- ZrSi2 (Cmcm), He migration by the interstitial mechanism, at the highest saddle for diffusion in three dimensions, He next to 1 Zr and 2 Si: r2SCAN nearest He–Zr separation 1.80 angstrom, nearest He–Si separation 2.13 angstrom, distance from He to the nearest ideal Zr lattice site 1.54 angstrom, He jump distance 3.34 angstrom